{"compound": "amorphous InGaZnO4", "system": "O atom (bonded to 1 In, 1 Ga and 1 Zn; 1.87 Å from the defect) at interstitial H (charge -1; as a hydroxyl; nearest metals Ga at 2.4 Å, In at 2.6 Å, Ga at 2.7 Å, Zn at 2.8 Å and In at 3.3 Å)", "method": "LAK on r²SCAN geometries", "remark": "such values missed their lab check; a learned potential made the glass; it may ionize in a larger cell; metals trap two of the electrons, and in HSE06 such forms are almost never as stable as charge +1", "C_Q(¹⁷O) [MHz]": 3.63}